Calculated properties

P4/nmm SnO(001) on P4/nmm WO3(001) was studied in r²SCAN+rVV10 with HSE06 band edges, where its Ev(SnO) - Ev(WO3) equals 1.89 eV and its Ec(SnO) - Ec(WO3) equals 0.470 eV.

Within r²SCAN+rVV10 with HSE06 band edges, RbIO3(11-20) covered by RbHoSe2(10-14) (remark: 4f levels left out) is found to have an Ev(RbHoSe2) - Ev(RbIO3) of 2.17 eV and an Ec(RbHoSe2) - Ec(RbIO3) of 1.15 eV.